DFT results

crystal	symmetry	case	theory	remark	result
C3 Hf2 Ti2	I4/mmm	lattice fixed to that of Hf2Mo2C3	DFT (r2SCAN)	-	mean NN distance 2.132 Å; ⟨dNN⟩ (Ti site, 4-fold coordination) 2.205 Å
Cu1 In2 P1 S2	I-4m2	-	DFT (PBEsol)	-	lowest zone-centre optic mode frequency (negative when imaginary) 54.02 1/cm; direction-averaged lattice contribution to the thermal conductivity at 300 K 10.46 W m⁻¹ K⁻¹; basal-plane (⊥ c) lattice thermal conductivity at T = 300 K 11.83 W m⁻¹ K⁻¹; isotropic average of the lattice thermal conductivity tensor at 300 K in the absence of isotopic disorder 10.51 W m⁻¹ K⁻¹
Cs1 Sc1 Se1 Te1	R3m	-	MS-B86bl	-	V/N 33.8 A^3/atom
Au4 Ba1 Sn2 Sr3	C2	-	SevenNet-l3i5 (machine-learned potential)	-	V/N 29.5 A^3/atom
Cd2 Co1 Sn1	P63/mmc	-	DFT (r2SCAN)	-	lowest zone-centre optic mode frequency (negative when imaginary) 61.05 1/cm
Ni1 Si4 Zr1	R-3m	-	PET-OMAD-S (machine-learned potential)	-	c44 88.02 GPa; polycrystalline Poisson's ratio ν (Hill average) 0.277; longitudinal wave velocity of the polycrystalline aggregate 6.912 km s⁻¹; isotropic aggregate VS 3.840 km s⁻¹; θD^el 511.4 K
Al2 S1 Te2	P1	-	DFT (PBEsol)	-	average electron effective mass 0.44 m_e
CaGeN	P4/nmm	+3% uniaxial strain along [001], other dimensions held	mTASK	-	D(E) averaged from about 0.2 eV below to about 0.2 eV above EF 0.152 states/eV per atom
N1 Ni3 Sn1	Pm-3m	under biaxial strain of +3% in the (111) plane	DFT (r2SCAN)	without LO-TO splitting	highest Γ-point phonon frequency 477 1/cm
Cu2 Na1 Se2 Tl1	P-3m1	lattice fixed to that of KNaCu2Se2	DFT (r2SCAN)	-	mean NN distance 2.663 Å; ⟨dNN⟩ (Tl site, 12-fold coordination) 3.376 Å
VMo2S4	C2/m	-	DFT (r2SCAN)	not the ground state	magnetic moment 0.39 μB per atom
Al1 B1 Ta1 Ti2	P4/mmm	-	DFT (PBEsol)	-	heat of formation -0.31 eV atom⁻¹